- TiZn7 (R-3m), on the lattice of MnZn7: vdW-DF2 density of states within about 0.4 eV of the Fermi energy 0.552 states/eV per atom
- CoNi₃Si₈ (Cmmm), (010) plane strained biaxially by +0.75%: vdW-DF density of states within about 0.4 eV of the Fermi energy 0.255 states/eV per atom, energy relative to the unstrained structure 0.723 meV per atom, average in-plane normal stress (+ tensile, − compressive) 1.045 GPa